Calculated properties

SrMnSb2 (space group P4/nmm), +1.5% biaxial strain in the (001) plane / r2SCAN / cell parameter a: 4.472 Å / cell length c: 11.57 Å / D_calc: 5.539 g/cm^3 / ⟨dNN⟩: 3.038 Å / minimum first-shell coordination distance d_min of Sr: 3.449 Å / largest Sr–ligand distance in the first coordination shell: 3.872 Å
B2SbAs (space group Cm), +1% uniaxial strain along [100] / WC / me*: 0.29 m_0